Calculated properties

r2SCAN run on Y₁₀FeNiTe₈ (P4/m) (remark: doubtful: the cell and its end members may not have kept one structure) finished: mixing enthalpy with respect to I4/m Y₅NiTe₄ and I4/m Y₅FeTe₄ = 1.595 meV per atom